Calculated properties

Ge2SeO3 [No. 4] was studied in PBEsol, where its m_e* equals 0.38 m₀.
Within PBEsol, Sr6Te5Se [No. 12] is found to have a volume per atom of 35 Å³/atom.
Cu2SnTe3 [Cm] was studied in LDA, where its DOS within ~0.4 eV of E_F equals 0.242 states/eV per atom.
The (110) surface of TiNiAg [No. 107] (8.9 Å thick film) was studied in r2SCAN, where its average nearest-neighbor distance equals 2.465 angstrom, its distance between the top and bottom atomic planes of the slab equals 6.772 angstrom and its minimum atomic pair distance r_min equals 2.312 angstrom.
Within SG4, Li_{Ru} in WC-type ruthenium monoboride (substitution level 1/18) is found to have a DOS within ~0.4 eV of E_F of 0.332 states/eV per atom.
Within r2SCAN+SOC, Ba2PtSi [R3m] is found to have a DOS within ~0.2 eV of E_F of 0.749 states/eV per atom and an average electron speed at the Fermi level of 2.872 10⁵ m/s.
TiTa2Mo [No. 71] was studied in EAM (force field), where its arithmetic mean of the Voigt and Reuss shear moduli equals 70.72 GPa, its isotropic Young's modulus in the Voigt–Reuss–Hill (VRH) scheme equals 187.3 GPa, its ν (Hill average) equals 0.324, its longitudinal sound velocity v_l (polycrystalline) equals 4.715 km s⁻¹, its speed of sound (shear waves, polycrystal) equals 2.405 km s⁻¹ and its θ_D^el equals 311.0 K.
Within PBEsol, S_{C} (site 1 of 3) in Hf3Zr2C3N2 [No. 8] (substitution level 1/9) is found to have an energy of substitution of -0.1 eV.
Within HSE06, the (10-10) surface of ZrOsAs [P-62m] (5.7 Å film) is found to have a calculated bandgap energy of 0.0 eV. Experimentally, bulk ZrOsAs (C22 (Fe2P type), P-62m) has a band gap of 0 eV (a metal, no gap).
In3GaS4 [P2/m] was studied in DD-RSH-CAM, where its calculated largest gap near E_F equals 2.509 eV and its calculated gap between the highest occupied and lowest unoccupied levels equals 2.509 eV.
HfTaNb [No. 156] was studied in PET-OMAD-S (machine-learned potential), where its lowest optical phonon frequency at Γ (imaginary shown as negative) equals 83.94 1/cm.
Within PBEsol, Zn_{In} (site 6 of 7) in In7P5Sb2 [No. 8] (substitution level 1/21) (remark: doubtful) is found to have a cell spin magnetic moment of 0.210 Bohr magnetons and a maximum local spin moment of 0.027 Bohr magnetons.